First-principles data

| compound | symmetry | system | method | result |
|---|---|---|---|---|
| La(SeO4)F | C2/m | - | DFT (r2SCAN) | energy above the convex hull 17 meV per atom; E_coh per atom 4.92 eV/atom; crystal density 4.18 g/cm³ |
| MgGa2Se4 | I-4 | at 600 K | r2SCAN+rVV10 | κ_L along a 2.7 W m-1 K-1; b-axis lattice thermal conductivity 2.7 W m-1 K-1; κ_L,c 4.0 W m-1 K-1 |
| Sc10Ge3Si3 | P-62m | - | DFT (r2SCAN) | Drude plasma frequency 1.7 eV; root-mean-square Fermi velocity 0.20 ×10⁶ m/s; N(E_F) for both spins 0.57 per eV per atom; electron-phonon coupling parameter λ_ep 0.24; transport e-ph coupling strength (λ_tr) 0.27; phonon energy ħω where cumulative λ_tr(ω) reaches λ_tr/2 22 meV |
| PtB2S4O16 | P-1 | - | r2SCAN and r2SCAN+rVV10 | highest polar longitudinal optical phonon frequency 1426 cm⁻¹ |